N12 predicts that Ru3Rh2Co2 in C2/m has a magnetization M of 0.28 μ_B/atom.
DFT-r2SCAN gives rhombohedral ordered Cd₀.₂₅Mg₀.₇₅O in R-3m, no. 166 a volume per atom of 10.2 Å3/atom.
HSE06+D3 predicts that C14H18Ag2Cl4N2 in C2/m has an a-axis lattice constant of 17.72 Å, a b-axis length of 6.813 Å, a c lattice constant of 8.116 Å, a mass density of 2.057 g cm⁻³, an average nearest-neighbour interatomic distance of 1.302 Å and an interaxial angle β in the conventional cell of 109.5 degrees.
DFT-r2SCAN predicts that AgCu2GaS4 in Pmn21 (-2% uniaxial strain along [001]) has a reflectance at 589 nm of 3.750 %, a 589 nm refractive index of 1.268, a k (589 nm) of 0.355, a 193 nm refractive index of 2.256 and a k (193 nm) of 1.361.
PET-OMAD-S (machine-learned potential) predicts that Sc2Y2GaSb5 in R-3m has a K0 of 63 GPa.
PET-OMat-S (machine-learned potential) gives Mg3N2 in P-3m1 an E_form of -0.67 eV/atom. In experiments on Mg3N2 (Ia-3), the formation enthalpy is -110.24 kcal/mol (298.15 K).
optPBE-vdW gives Sc3TeS2 in P-3m1 (at 2 GPa) a N(E) within ~0.4 eV of EF of 0.599 states/eV per atom.
DFT (LDA) gives ScMnGe in P4/nmm an orbital moment m_orb of the most strongly magnetic element of 0.023 μB, a Hill-averaged Poisson ratio of 0.289, a polycrystalline longitudinal elastic wave velocity vl of 5.735 km s⁻¹, a polycrystalline transverse sound velocity of 3.123 km s⁻¹ and a Debye temperature ΘD from the average sound velocity of 416.2 K.
PET-MAD-S 1.6 (machine-learned potential) gives monoclinic LaZnHfAs₃ in P2₁/m, no. 11 (+1.2% axial strain in the [001] direction) an E_strain of 0.533 meV/atom and a σ (uniaxial, tension positive) of 0.660 GPa.
DFT-HSE06 gives monoclinic Sr₄PBr₅ in C2/m, no. 12 a computed band-gap energy of 2.86 eV.
MACE-MPA-0+D3(BJ) (machine-learned potential) gives trigonal HfZr₂S₄Se₂ in P-3m1, no. 164 a K0 of 45 GPa.
DFT-PBEsol gives wurtzite InAs in P6₃mc, no. 186 (+1.6% (10-10) biaxial strain, out-of-plane dimension fixed) an E_strain of 4.982 meV/atom and a mean biaxial stress (tension positive) of 1.982 GPa.
DFT-PBEsol predicts that rhombohedral CoIn₂TiO₆ in R3, no. 146 (+2.25% (0001) biaxial strain) has a magnetization M of 0.30 μ_B/atom.
PET-OMat-S (machine-learned potential) gives rhombohedral BeCd₄S₅ in R3m, no. 160 a softest optical mode frequency at q = 0 (negative if unstable) of 31.66 cm-1.
DFT (LDA) predicts that cubic NbMnPtAl in F-43m, no. 216 has a N(E) within ~0.2 eV of EF of 1.050 states/eV per atom, an average Fermi velocity of 2.354 10⁵ m/s, a maximum atom-resolved spin moment of 0.003 μB and a spin polarisation of the electronic states near the Fermi level of 24.42 %.
TASK predicts that LiSr2AuO4 in P4/mmm has a hole effective mass (harmonic mean over directions) of 1.343 m_0.
DFT-PBEsol gives cubic Zr₃Rh in Pm-3n, no. 223 (in the Nb₃Rh lattice) an average nearest-neighbour interatomic distance of 2.627 Å and a mean distance d_avg of the 14 nearest atoms from the Zr site of 2.966 Å.
PBEsol+DMFT gives NiIr2Se4 in C2/m (-0.8% uniaxial strain along [001]) a long-time d-shell moment in the paramagnet (maximum over sites) of 0.450 μB, a max. instantaneous d moment of 1.046 μB and a mass enhancement m*/m of 1.668.
DFT-HSE06 gives tetragonal Nb₂Co₂SiGe in P-4m2, no. 115 (+2.4% axial strain in the [001] direction) a computed band-gap energy of 1.61 eV.
DFT-HSE06 gives trigonal WTi₂SiC₄ in P3m1, no. 156 a N(E) within ~0.2 eV of EF of 0.228 states/eV per atom.
DFT-PBEsol predicts that Mo2WRu4Co in C2/m (at 5 GPa) has a volume per atom of 13.5 Å3/atom.
DFT-HSE06 gives rhombohedral ordered Mg₀.₅Zn₀.₅Se in R3m, no. 160 (+2.4% (10-10) biaxial strain) a c lattice constant of 41.46 Å, a mass density of 4.047 g cm⁻³, an average nearest-neighbour interatomic distance of 2.523 Å, a min. Zn–1NN distance of 2.498 Å, a maximum distance from Zn to its first-shell neighbors of 2.533 Å and a lattice strain perpendicular to the (10-10) planes of -2.035 %.
DFT-PBEsol predicts that cubic ZrPdAuPb in F-43m, no. 216 has a volume per atom of 19.3 Å3/atom.
DFT-r2SCAN gives orthorhombic KCO₂H in Cmcm, no. 63 (+2% (100) biaxial strain) a computed band-gap energy of 4.66 eV.